{"compound": "tetragonal Pd2ZrMg", "space_group": "P4/mmm", "method": "HSE03", "average volume per atom [Å³/atom]": 17.8}
{"compound": "orthorhombic Ni3PtRuCo3", "space_group": "Fmmm", "method": "DFT-PBEsol", "near-Fermi-level density of states (DOS, window half-width ≈ 0.4 eV) [states/eV per atom]": 1.398, "spin polarization ratio near the Fermi energy [%]": -26.27, "maximum spin magnetic moment on a single atom [Bohr magnetons]": 1.579}
{"compound": "Sn3GeSi8", "space_group": "Cm", "system": "-1.5% uniaxial strain along [001]", "method": "DFT-r2SCAN", "lattice constant a [angstrom]": 11.22, "unit-cell edge length b [angstrom]": 4.028, "unit-cell parameter c [angstrom]": 13.31, "calculated density [g/cm³]": 3.607, "⟨d_NN⟩ [angstrom]": 2.414, "shortest Sn–neighbor distance in the first coordination shell [angstrom]": 2.506}
{"compound": "trigonal Ta4Sb2AsP", "space_group": "P-3m1", "method": "r2SCAN+SOC", "average volume per atom [Å³/atom]": 19.4}
{"compound": "monoclinic SnAl2ZnN4", "space_group": "Pm", "method": "MACE-MPA-0+D3(BJ) (machine-learned potential)", "formation energy [eV atom⁻¹]": -0.76}
{"compound": "rhombohedral Al4Cu2Co", "space_group": "R-3m", "method": "PBEsol+DMFT", "calculated band gap [eV]": 0.00}
{"compound": "V5AlC2", "space_group": "P-6m2", "method": "PET-OMAD-S (machine-learned potential)", "remark": "without LO-TO splitting", "maximum zone-center phonon frequency (no LO-TO splitting) [cm^-1]": 704}
{"compound": "rhombohedral RhLiSe2", "space_group": "R-3m", "method": "DFT-PBEsol", "remark": "doubtful", "m_e* [m0]": 0.31}
{"compound": "cubic In2Ge", "space_group": "Fm-3m", "method": "PET-OMat-S (machine-learned potential)", "average volume per atom [Å³/atom]": 27.1}
{"compound": "triclinic C14H12O8S4", "space_group": "P-1", "system": "+0.5% uniaxial deformation along [001]", "method": "rVV10", "remark": "doubtful: the cell isn't fully relaxed", "m_e* [m0]": 3.16}
{"compound": "tetragonal AlSn3La12", "space_group": "P4/mmm", "method": "DFT-HSE06", "calculated band gap [eV]": 0.00}
{"compound": "tetragonal Fe3B", "space_group": "I-42m", "system": "under biaxial strain of -2.4% in the (100) plane", "method": "DFT-r2SCAN", "magnetic moment per atom [μB per atom]": 1.64}
{"compound": "orthorhombic InAlY2N4", "space_group": "Cmmm", "method": "PET-OMAD-S (machine-learned potential)", "lowest zone-center optical phonon frequency (negative if imaginary) [cm^-1]": -198.0}
{"compound": "monoclinic FeCrNa6Si2C2O14", "space_group": "Pm", "system": "+2.25% [010]/[100] shear strain", "method": "DFT-r2SCAN", "remark": "not the ground state", "maximum spin magnetic moment on a single atom [Bohr magnetons]": 4.010, "E(ε) − E(0) [meV atom⁻¹]": 0.628, "tangential stress [GPa]": 0.781}
{"compound": "WPO4F", "space_group": "C2/c", "system": "+2% biaxial strain in the (001) plane, other dimensions held", "method": "DFT-r2SCAN", "near-Fermi-level density of states (DOS, window half-width ≈ 0.4 eV) [states/eV per atom]": 0.695, "E(ε) − E(0) [meV atom⁻¹]": 4.345, "⟨σ_∥⟩ (tension positive) [GPa]": 3.129}
{"compound": "tetragonal InMnHf2", "space_group": "P4/mmm", "method": "DFT (LDA)", "near-Fermi-level density of states (DOS, window half-width ≈ 0.2 eV) [states/eV per atom]": 0.399, "⟨v_F⟩ [10⁵ m/s]": 2.822}
{"compound": "tetragonal PdRu3Sc4", "space_group": "I4_1/amd", "method": "DFT (LDA)", "remark": "doubtful: it includes the strain energy of another functional's geometry", "formation energy [eV atom⁻¹]": -0.67}
{"compound": "C12H12N2Se2", "space_group": "P-1", "system": "at 3 GPa", "method": "r2SCAN+D3(BJ)", "calculated smallest direct gap [eV]": 2.028}
{"compound": "NbRu2Zn", "space_group": "Fm-3m", "method": "DFT-r2SCAN", "⟨d_NN⟩ [angstrom]": 2.663, "lattice constant a [angstrom]": 6.150, "mean Ru-site bond distance (CN = 8) [angstrom]": 2.663}
{"compound": "MnFe3PdNi5", "space_group": "Pmm2", "method": "BEEF-vdW", "magnetic moment per atom [μB per atom]": 1.53}
{"compound": "tetragonal AuRh8", "space_group": "I4/mmm", "system": "(001) biaxial strain, ε_∥ = -3%, ε_⊥ = 0", "method": "GFN1-xTB (tight binding)", "E(ε) − E(0) [meV atom⁻¹]": 34.56, "⟨σ_∥⟩ (tension positive) [GPa]": -14.64}
{"compound": "tetragonal Ga3Al3AgSr", "space_group": "P4mm", "system": "under biaxial strain of -0.5% in the (100) plane", "method": "PET-OMAD-S (machine-learned potential)", "average volume per atom [Å³/atom]": 19.9}
{"compound": "La6AgAuO12", "space_group": "C2/m", "system": "-3% biaxial strain in the (001) plane", "method": "DFT-HSE06", "calculated smallest direct gap [eV]": 2.717, "⟨σ_∥⟩ (tension positive) [GPa]": -8.394}
{"compound": "Cs2ZnSi", "space_group": "Cmcm", "system": "-1% biaxial strain in the (001) plane", "method": "PBEsol+D3(BJ)", "hole effective mass (harmonic mean over directions) [m0]": 0.516}
{"compound": "monoclinic TaCsI6", "space_group": "C2/m", "method": "DFT-HSE06", "calculated smallest direct gap [eV]": 1.934}
{"compound": "monoclinic Zn4Cd3Te7", "space_group": "Cm", "method": "SevenNet-l3i5 (machine-learned potential)", "lowest zone-center optical phonon frequency (negative if imaginary) [cm^-1]": 30.82}
{"compound": "monoclinic GaIn3TeS3", "space_group": "Pm", "method": "DFT-r2SCAN", "hole effective mass (harmonic mean over directions) [m0]": 1.788}
{"compound": "tetragonal Nb4P5", "space_group": "I4/m", "system": "under biaxial strain of +1% in the (001) plane", "method": "PET-OMat-S (machine-learned potential)", "average volume per atom [Å³/atom]": 17.5}
{"compound": "cubic Al6Ba4O12Te", "space_group": "I-43m", "system": "using the Sr4Al6O12Te cell parameters", "method": "DFT-PBEsol", "remark": "doubtful", "hole effective mass (harmonic mean over directions) [m0]": 2.109}
{"compound": "SrIr2In9", "space_group": "P6/mmm", "system": "+2.4% biaxial strain in the (11-20) plane", "method": "MACE-MPA-0 (machine-learned potential)", "average volume per atom [Å³/atom]": 25.4}
{"compound": "C10CdMn2O10", "space_group": "P-1", "method": "r2SCAN+rVV10", "average volume per atom [Å³/atom]": 14.4}
{"compound": "orthorhombic BiSn2SbS5", "space_group": "Cmc2_1", "method": "DFT-r2SCAN", "remark": "doubtful: the gap is so narrow that the bands may be inverted", "m_e* [m0]": 0.69}